Calculated properties

anatase TiO2 co-doped with 1 Gd on Ti and 1 F on O sites per 16 formula units, lowest-energy arrangement found, stress-free, space group Pm, axes of the ideal anatase cell with a ≤ b, single domain at 0 K, clamped strain / r²SCAN+rVV10 with PBEsol's Born charges and ε∞ (remark: this method missed its lab check; functionals give different space groups; the cell is polar, so this may be a frozen ferroelectric's response) / lowest principal static permittivity: 26.2 / middle principal static permittivity: 51.1 / highest principal static permittivity: 63.3